Computed values

tetragonal Sr2IrRh4Sb3 in P-4m2, neutral Sb vacancy (V_Sb) (5-fold site), simulation box of 30 atoms / r²SCAN / density of states within about 0.4 eV of the Fermi level: 0.640 states/eV per atom
Cu3Au-type PtCu3 / OFR2 / density of states within about 0.4 eV of the Fermi level: 0.508 states/eV per atom
cubic MgCe in Pm-3m, neutral Mg-on-Ce antisite (Mg_Ce), simulation box of 32 atoms / PBEsol (remark: doubtful) / density of states within about 0.4 eV of the Fermi level: 4.536 states/eV per atom / spin polarisation near the Fermi level: 30.11 % / net spin moment of the cell: 6.162 μB / largest spin moment on one atom: 0.899 μB
tetragonal TaPd in P4/nmm, Pb-on-Pd substitution (Pb_Pd), 1-in-16 replacement / OFR2 / density of states within about 0.4 eV of the Fermi level: 0.681 states/eV per atom
AlB2-type yttrium diboride, Ca-on-Y substitution (Ca_Y), 1-in-8 replacement / PBEsol / density of states within about 0.4 eV of the Fermi level: 0.348 states/eV per atom
Sc4AsSb2Bi in P2/m, neutral As-on-Bi antisite, 32-atom cell / PBEsol / density of states within about 0.4 eV of the Fermi level: 0.227 states/eV per atom
tetragonal ScPd2Ni in P4/mmm / MGGAC / density of states within about 0.4 eV of the Fermi level: 0.618 states/eV per atom / spin polarisation near the Fermi level: -48.91 % / largest spin moment on one atom: 0.423 μB
tetragonal ScCu4P2 in P4_2/mnm / r²SCAN / density of states within about 0.4 eV of the Fermi level: 0.246 states/eV per atom
Y3IrCuNiAl3 in P-6 / LDA / density of states within about 0.4 eV of the Fermi level: 0.784 states/eV per atom
Sr2PtCu3Ge4 in C222 / r²SCAN / density of states within about 0.4 eV of the Fermi level: 0.411 states/eV per atom
hexagonal Zr2In in P6_3/mmc, neutral In vacancy (V_In), simulation box of 36 atoms / AM05 / density of states within about 0.4 eV of the Fermi level: 1.147 states/eV per atom
tetragonal Y2HfN3 in I4/mmm, neutral N vacancy (V_N) (next to 4 Hf and 2 Y), simulation box of 30 atoms / HSE06 / density of states within about 0.4 eV of the Fermi level: 0.184 states/eV per atom